α-quartz SiO2(0001) with a geminal silanol density of 9.7 nm⁻², surface O atom (bonded to Si, and to Al of the adsorbate; accepting an H bond from O; 0.2 Å below the adsorbate-free surface's top heavy atom) beside the adsorbed product of the step O-H* + AlMe3 → O-AlMe2* + CH4, surface concentration Γ = 0.70 nm⁻² | r²SCAN on r²SCAN+rVV10 geometries (remark: the product may have lower forms) | Bader charge of O (ground state): -1.63 e | Bader charge of O (with the core hole, counting its charge): -0.91 e
fluorinated (-111) face of monoclinic-phase HfO2 carrying 18.3 fluorine atoms per square nanometer, surface O atom (bonded to 3 Hf; 3.3 Å below the adsorbate-free surface's top heavy atom; one of 2 alike) beside intact adsorbed Zr(NMe2)4, surface concentration Γ = 0.76 nm⁻² | r²SCAN on r²SCAN+rVV10 geometries (remark: the surface is metastable, as it has a lower form; a bond of the surface opens) | Bader charge of O (ground state): -1.29 e | Bader charge of O (with the core hole, counting its charge): -0.78 e
alpha-Al2O3, Mg_Al–C_O pair, in the q = +1 charge state | DFT (r2SCAN) | Bader charge of O (mean over 2 atoms 2.8 Å from the defect's centre): -1.67 e | Bader charge of Al (one atom 2.8 Å from the defect's centre): 2.49 e | Bader charge of O (one atom 3.0 Å from the defect's centre): -1.67 e | Bader charge of O (one atom 3.1 Å from the defect's centre): -1.66 e | Bader charge of Al (one atom 3.2 Å from the defect's centre): 2.51 e | Bader charge of O (one atom 3.3 Å from the defect's centre): -1.67 e
hexagonal La2O3 (P-3m1), Hf on La's site next to a vacancy of O, charge +1, on the O site with 6 La at 2.73 Å, atom: O with 1 Hf at 2.20 Å, 4 La at 2.67 to 2.79 Å and 2 O at 2.75 to 2.78 Å, 2.2 Å from the defect | DFT (r2SCAN) (remark: leaves out electrons in basins with no nucleus) | Bader charge of O (ground state): -1.43 e | change in the Bader charge of O (from the perfect crystal): 0.01 e
HfZrO4 (Pc), Ti_Hf–N_O pair, polar orthorhombic, layer-by-layer Hf/Zr ordering on (001), defect charge +1, O site (nearest neighbors: 2 Hf at 2.04–2.14 Å, 1 Zr at 2.17 Å) | DFT (r2SCAN) | Bader charge of O (one atom 1.4 Å from the defect's centre): -0.88 e | Bader charge of O (one atom 2.1 Å from the defect's centre): -1.29 e | Bader charge of O (one atom 2.2 Å from the defect's centre): -1.28 e | Bader charge of O (one atom 2.5 Å from the defect's centre): -1.30 e | Bader charge of Zr (one atom 2.8 Å from the defect's centre): 2.64 e | Bader charge of O (one atom 2.8 Å from the defect's centre): -1.31 e